DFT results

Within PBEsol, rhombohedral LiMnC2O6 in R-3, rhombohedral is found to have a net magnetization of 0.40 μ_B/atom.